First-principles data

With PBEsol+D3(BJ), we obtain for BaO4Br2 [Ccce] (remark: doubtful: it relaxed to a cell whose proportions differ from the given one's by over 8%) a hole effective mass m_h* harmonically averaged over directions of 1.829 m₀.
With DFT-r2SCAN, we obtain for Al5N2As3 [I-4m2] a hole effective mass m_h* harmonically averaged over directions of 0.423 m₀.